Formula & Symmetry & Functional & Remark & Result \\
\hline
Cu$_3$Pt & #221 & RPBE & doubtful & mean Fermi speed 6.026 10⁵ m/s \\
hexagonal close-packed Pd & - & optB86b-vdW & doubtful & mean Fermi speed 2.435 10⁵ m/s \\
TiVMnFe & #99 & DFT-PBEsol & - & mean Fermi speed 3.597 10⁵ m/s \\
TiSi & #65 & DFT-PBEsol & doubtful & mean Fermi speed 4.550 10⁵ m/s \\
L12 TiPd3 & Pm-3m & DFT-PBE & - & mean Fermi speed 2.590 10⁵ m/s \\
TiTaRu$_2$ & #225 & DFT-PBE & - & mean Fermi speed 3.583 10⁵ m/s \\
B2 CoAl & #221 & DFT-r2SCAN & doubtful & mean Fermi speed 2.945 10⁵ m/s \\
hcp Y & P63/mmc & DFT-r2SCAN & doubtful & mean Fermi speed 2.884 10⁵ m/s \\
D022 VAl$_3$ & - & DFT-PBEsol & - & mean Fermi speed 2.137 10⁵ m/s \\
Au & #229 & WC & - & mean Fermi speed 14.04 10⁵ m/s \\
TeS$_3$ & #229 & DFT-PBE & doubtful & mean Fermi speed 11.03 10⁵ m/s \\
FeCoNi & #44 & DFT (LDA) & - & mean Fermi speed 2.257 10⁵ m/s; largest local magnetic moment (spin contribution) 2.259 Bohr magnetons \\
fcc NiH & - & DFT-PBE & - & mean Fermi speed 4.209 10⁵ m/s \\
HfN & #194 & DFT-PBE & doubtful & mean Fermi speed 4.945 10⁵ m/s \\
Ag & Fm-3m & DFT-PBEsol & - & mean Fermi speed 13.81 10⁵ m/s \\
B11 TiAg & #129 & DFT (LDA) & doubtful & mean Fermi speed 2.518 10⁵ m/s \\